LAK on r2SCAN geometries predicts that an In atom (bonded to 5 O; 3.85 Å from the defect) at interstitial H (charge -1; as H on metal; nearest metals Ga at 1.5 Å, In at 3.0 Å, Ga at 3.2 Å, Ga at 3.4 Å and Ga at 3.5 Å) in underdense amorphous InGaZnO4 of density 4.75 g/cm³ (remark: such values missed their lab check, which had only other elements; a learned potential made the glass; usually not the lowest form at this charge) has an indium-115 quadrupolar coupling C_Q of -242 MHz.